Calculated properties

Cu8 In3 Sn1 [P3m1]; DFT-PBEsol; density of states within about 0.4 eV of the Fermi level 0.269 states/eV per atom
Bi1 C1 Sc2 Y1 [P2/m], Ge$_{Bi}$, 1 out of 6; DFT (LDA); density of states within about 0.4 eV of the Fermi level 0.723 states/eV per atom
In1 Pd2 Yb2 [P4/mbm], Cd$_{In}$, 1 out of 6; DFT-HSE06 (remark: doubtful); density of states within about 0.4 eV of the Fermi level 0.380 states/eV per atom
RhPt3 [P4/mmm], under +2.4% of biaxial strain in the (001) plane; DFT (LDA); density of states within about 0.4 eV of the Fermi level 1.604 states/eV per atom
A15 Nb$_3$Te, Y$_{Nb}$, 1 out of 24; DFT-PBEsol; density of states within about 0.4 eV of the Fermi level 0.523 states/eV per atom
Cu1 Ni1 Si2 Y1 [I$\bar{4}$m2], Cu$_{i}$[0], 25-atom simulation cell; r²SCAN+rVV10; density of states within about 0.4 eV of the Fermi level 0.355 states/eV per atom
C1 Si4 Sn1 [Cm], V$_{Sn}$[0] (next to 4 Si), 36-atom simulation cell; optB88-vdW; density of states within about 0.4 eV of the Fermi level 0.225 states/eV per atom
VCo3 [Pm-3m], Zr substituting for V, 1 in 8; optB88-vdW; density of states within about 0.4 eV of the Fermi level 1.075 states/eV per atom
Co3 Mo1 Si4 [R3]; rMS-RPBEl; density of states within about 0.4 eV of the Fermi level 0.694 states/eV per atom
Ga5 Zr3 [Cmcm], Na$_{Zr}$ (9-fold site), 1 out of 12; DFT-r2SCAN; density of states within about 0.4 eV of the Fermi level 0.377 states/eV per atom
α-Ta$_2$C; WC; density of states within about 0.4 eV of the Fermi level 0.290 states/eV per atom
SrVNiAs2 [I-4m2]; optPBE-vdW; density of states within about 0.4 eV of the Fermi level 0.561 states/eV per atom; spin polarisation near the Fermi level 40.79 %; largest spin moment on one atom 1.148 μB
Pd1 Rh1 Ti4 [P4/mmm], V$_{Rh}$[0], 54-atom simulation cell; DFT-HSE06; density of states within about 0.4 eV of the Fermi level 0.508 states/eV per atom
delta-Al$_3$Ni$_2$, Ru$_{Ni}$, 1 out of 12; mBEEF; density of states within about 0.4 eV of the Fermi level 0.318 states/eV per atom
ordered La$_4$As$_{2.5}$P$_{0.5}$ [I$\bar{4}$]; rSCAN; density of states within about 0.4 eV of the Fermi level 0.842 states/eV per atom
Ga3 Hf2 Tl6 Zr1 [Fmmm]; DFT-PBEsol; density of states within about 0.4 eV of the Fermi level 0.389 states/eV per atom; shear modulus (Hill average) 40.28 GPa; Young's modulus (Hill average) 104.3 GPa; highest zone-centre vibration of the computed cell 171.5 cm⁻¹; energy of mixing from ZrTl2Ga and HfTl2Ga in the I4/mmm structure -0.604 meV/atom; Poisson's ratio (Hill average) 0.294
B1 Pd2 [Pnnm], Mg$_{Pd}$, 1 out of 16; DFT-HSE06; density of states within about 0.4 eV of the Fermi level 0.199 states/eV per atom
Sb3 Sc4 Te1 [Cmmm], B$_{i}$[0], 32-atom simulation cell; DFT-PBEsol; density of states within about 0.4 eV of the Fermi level 0.391 states/eV per atom
GeSi3C3Sn [Amm2], N substituting for C (4-fold site), 1 in 12; DFT-HSE06; density of states within about 0.4 eV of the Fermi level 0.051 states/eV per atom
Ag3 Sc1 Zn2 [P6$_3$/mmc], Hf$_{Sc}$, 1 out of 6; r²SCAN+SOC; density of states within about 0.4 eV of the Fermi level 0.486 states/eV per atom
Co1 Ni6 Pd1 [Cmmm], V$_{Co}$[0], 32-atom simulation cell; DFT-PBEsol; density of states within about 0.4 eV of the Fermi level 1.417 states/eV per atom; spin polarisation near the Fermi level -64.79 %; net spin moment of the cell 21.97 μB; largest spin moment on one atom 1.875 μB
spinel Yb$_2$MnS$_4$, Yb$_{Mn}$[0], 28-atom simulation cell; DFT-r2SCAN (remark: 4f moments left out); density of states within about 0.4 eV of the Fermi level 0.212 states/eV per atom; spin polarisation near the Fermi level -43.48 %; net spin moment of the cell 14.63 μB; largest spin moment on one atom 4.217 μB
Cu2 Nb1 Zr3 [P4/mmm], Ta$_{Nb}$, 1 out of 4; optB88-vdW (remark: doubtful: the result may owe much to the strain of another method's geometry); density of states within about 0.4 eV of the Fermi level 1.133 states/eV per atom
Nb1 S1 [P$\bar{6}$m2], Se$_{S}$, 3.7% Se doping; DFT-HSE06; density of states within about 0.4 eV of the Fermi level 0.501 states/eV per atom
As1 In6 Sb5 [Amm2], V$_{Sb}$[0] (next to 6 In and 2 Sb), 24-atom simulation cell; DFT-r2SCAN (remark: doubtful: it relaxed to a cell whose proportions differ from the given one's by over 8%); density of states within about 0.4 eV of the Fermi level 0.384 states/eV per atom
MgLa2Ir4Si3 [C222], Au substituting for Ir (site 2 of 3), 1 in 12; SG4; density of states within about 0.4 eV of the Fermi level 0.571 states/eV per atom
InRuCo2C [Cmmm]; DFT-HSE06; density of states within about 0.4 eV of the Fermi level 0.263 states/eV per atom; spin polarisation near the Fermi level 7.05 %; largest spin moment on one atom 1.596 μB
Ga2 Mn1 O8 Sb1 [Cmmm]; r²SCAN+rVV10; density of states within about 0.4 eV of the Fermi level 0.255 states/eV per atom; spin polarisation near the Fermi level 74.21 %; largest spin moment on one atom 2.411 μB
S2 Se2 Sn1 V1 [P$\bar{3}$m1]; r²SCAN+rVV10; density of states within about 0.4 eV of the Fermi level 0.316 states/eV per atom; spin polarisation near the Fermi level 82.51 %; largest spin moment on one atom 1.374 μB
Y2ZrInC [P4/mmm], Cd substituting for In, 1 in 6; DFT (LDA); density of states within about 0.4 eV of the Fermi level 0.514 states/eV per atom
Ge2 Mg1 Sr1 Zn1 [I$\bar{4}$m2]; DFT-r2SCAN; density of states within about 0.4 eV of the Fermi level 0.269 states/eV per atom
Cr2 Nb6 Sn1 [Imm2]; DFT-r2SCAN; density of states within about 0.4 eV of the Fermi level 0.999 states/eV per atom; energy of mixing from Nb8Sn and Cr8Sn in the I4/mmm structure 33.45 meV/atom